Simulation summary

formula	symmetry	system	method	remark	Hf-177 isotropic HFCC [MHz]	axial part (A∥ − A_iso)/2 of the ¹⁷⁷Hf hyperfine tensor [MHz]
monoclinic HfO2	P2_1/c	lutetium–yttrium defect pair (Lu(Hf)–Y(Hf)), charge -1, spin 1/2, about C1 symmetry, nucleus: Hf with 7 O at 2.04 to 2.26 Å, 3.91 Å from the atom with the most spin	DD-PBE0 on HSE06 geometries	this charge is never the stable one; the isotropic part lacks core polarization	-2.76	-0.05